First-principles data

According to DFT-r2SCAN, A7 antimony (+2.25% shear strain between [1-100] and [0001]) has a lowest optical phonon at the zone centre (negative if imaginary) of 111.5 cm⁻¹.

At the DFT-r2SCAN level, tetragonal MgCdGe₂P₄ in I4̄ shows a lowest optical phonon at the zone centre (negative if imaginary) of 82.57 cm⁻¹, a mean lattice thermal conductivity at 300 K of 13.74 W/(m K), a lattice thermal conductivity across the c axis at 300 K of 13.83 W/(m K), a lattice thermal conductivity along the c axis at 300 K of 13.56 W/(m K) and a mean lattice thermal conductivity at 300 K with a single isotope of each element of 14.40 W/(m K).

According to PET-OMAD-S+D3(BJ) (machine-learned potential), CsIBr2 in R-3m has a lowest optical phonon at the zone centre (negative if imaginary) of 52.20 cm⁻¹.

At the DFT-PBEsol level, rhombohedral Al₃B₄N₇ in R3m (at 10 GPa) shows a lowest optical phonon at the zone centre (negative if imaginary) of 105.9 cm⁻¹, a mean lattice thermal conductivity at 300 K of 88.82 W/(m K), a lattice thermal conductivity across the c axis at 300 K of 100.7 W/(m K), a lattice thermal conductivity along the c axis at 300 K of 64.97 W/(m K) and a mean lattice thermal conductivity at 300 K with a single isotope of each element of 92.33 W/(m K).

According to MACE-MPA-0 (machine-learned potential), VPdGe in P-62m (remark: not the ground state; doubtful: it relaxed to a cell whose proportions differ from the given one's by over 8%) has a lowest optical phonon at the zone centre (negative if imaginary) of 79.24 cm⁻¹.

According to DFT-HSE06, rhombohedral MgScCu₃Ag in R3m has a lowest optical phonon at the zone centre (negative if imaginary) of 74.40 cm⁻¹.

At the DFT-r2SCAN level, MgPb2Sn2Se5 in R3m shows a lowest optical phonon at the zone centre (negative if imaginary) of 15.55 cm⁻¹.

According to DFT-r2SCAN, tetragonal Sr₄SbBiO in I4mm has a lowest optical phonon at the zone centre (negative if imaginary) of 59.72 cm⁻¹.

At the DFT-r2SCAN level, Y2WN4 in Fddd (on the lattice of La2WN4) shows a lowest optical phonon at the zone centre (negative if imaginary) of -62.92 cm⁻¹, a mean electronic relative permittivity of 6.020 and a long-wavelength refractive index (mean over directions) of 2.454.

According to GFN1-xTB (tight binding), tetragonal Ga₃P₂As in I4̄m2 has a lowest optical phonon at the zone centre (negative if imaginary) of 70.60 cm⁻¹.

According to DFT-r2SCAN, orthorhombic Ga₆P₂As₃Sb in Pmm2 has a lowest optical phonon at the zone centre (negative if imaginary) of 54.66 cm⁻¹, a mean lattice thermal conductivity at 300 K of 23.29 W/(m K) and a mean lattice thermal conductivity at 300 K with a single isotope of each element of 23.77 W/(m K).

According to DFT-PBEsol, CsCl-type RhIn in Pm3̄m (-3% biaxial strain in the (001) plane) has a lowest optical phonon at the zone centre (negative if imaginary) of 172.3 cm⁻¹.

At the DFT-PBEsol level, orthorhombic Sc₄CSe₃ in Cmmm shows a lowest optical phonon at the zone centre (negative if imaginary) of 114.2 cm⁻¹, an electron-phonon coupling constant λ of 0.285 and an electrons' mean free path at 300 K of 6.833 nm.

At the DFT-PBEsol level, Ga6P2AsSb3 in P3m1 shows a lowest optical phonon at the zone centre (negative if imaginary) of 32.38 cm⁻¹.

According to MACE-MPA-0 (machine-learned potential), cubic Ce₃GaN in Pm3̄m has a lowest optical phonon at the zone centre (negative if imaginary) of 55.18 cm⁻¹.

According to MACE-MPA-0 (machine-learned potential), hexagonal CsKPdGe₂ in P6̄m2 has a lowest optical phonon at the zone centre (negative if imaginary) of -27.86 cm⁻¹.

According to DFT-PBEsol, tetragonal BeZn₃Se₄ in P4̄m2 has a lowest optical phonon at the zone centre (negative if imaginary) of 60.97 cm⁻¹, a mean electronic relative permittivity of 7.031, a long-wavelength refractive index (mean over directions) of 2.652 and a birefringence (extraordinary less ordinary index) of 0.007.

At the DFT-r2SCAN level, monoclinic CsRbK₂Au₂Sb₂ in Pm (-1% biaxial strain in the (001) plane) shows a lowest optical phonon at the zone centre (negative if imaginary) of 33.96 cm⁻¹.

According to HISS, tetragonal Mg₄IrCu in I422 (at 2.5 GPa) has a lowest optical phonon at the zone centre (negative if imaginary) of 108.6 cm⁻¹.

At the DFT-PBEsol level, tetragonal PdRh₂ in I4/mmm shows a lowest optical phonon at the zone centre (negative if imaginary) of 140.1 cm⁻¹, a resistivity from phonons at 300 K (in the basal plane) of 9.167 μΩ cm, a resistivity from phonons at 300 K (along c) of 10.46 μΩ cm, an electron-phonon coupling constant λ of 0.435 and an electrons' mean free path at 300 K of 4.950 nm.

According to rVV10, trigonal ZrPtS₂Se₂ in P3̄m1 has a lowest optical phonon at the zone centre (negative if imaginary) of 28.09 cm⁻¹.

According to MACE-MPA-0+D3(BJ) (machine-learned potential), trigonal Hf₂SnS₄Se₂ in P3̄m1 has a lowest optical phonon at the zone centre (negative if imaginary) of 17.14 cm⁻¹.

According to r²SCAN+D3(BJ), tetragonal Bi₂OS₂ in P4/nmm (-3% biaxial strain in the (110) plane) has a lowest optical phonon at the zone centre (negative if imaginary) of 25.64 cm⁻¹.

According to CHGNet 0.3.0 (machine-learned potential), T′-phase lanthanum cuprate (-2.25% biaxial strain in the (100) plane) has a lowest optical phonon at the zone centre (negative if imaginary) of 88.72 cm⁻¹.

According to HISS, trigonal ScPbIO₆ in P312 has a lowest optical phonon at the zone centre (negative if imaginary) of 75.28 cm⁻¹.

At the GFN1-xTB (tight binding) level, orthorhombic V₃C₂N in Immm (+1.5% biaxial strain in the (001) plane) shows a lowest optical phonon at the zone centre (negative if imaginary) of 164.5 cm⁻¹.

According to DFT (LDA), trigonal Cd₂Mg₂SSe₃ in P3m1 has a lowest optical phonon at the zone centre (negative if imaginary) of 31.19 cm⁻¹.

At the DFT-PBEsol level, Mg2CdZnS4 in P-4m2 shows a lowest optical phonon at the zone centre (negative if imaginary) of 52.39 cm⁻¹, a mean electronic relative permittivity of 5.065, a long-wavelength refractive index (mean over directions) of 2.251 and a birefringence (extraordinary less ordinary index) of -0.022.

According to DFT-PBEsol, tetragonal ScAlN₂ in P4mm has a lowest optical phonon at the zone centre (negative if imaginary) of 141.5 cm⁻¹.

At the DFT-PBEsol level, rhombohedral In₇P₆Sb in R3m shows a lowest optical phonon at the zone centre (negative if imaginary) of 24.28 cm⁻¹.

At the PET-OMat-S (machine-learned potential) level, tetragonal TiPt₂ in I4/mmm shows a lowest optical phonon at the zone centre (negative if imaginary) of 89.09 cm⁻¹.

At the DFT-r2SCAN level, LiLa2AuO2Te2 in P-4m2 (-0.75% biaxial strain in the (001) plane) shows a lowest optical phonon at the zone centre (negative if imaginary) of 32.61 cm⁻¹, a mean electronic relative permittivity of 7.639 and a long-wavelength refractive index (mean over directions) of 2.764.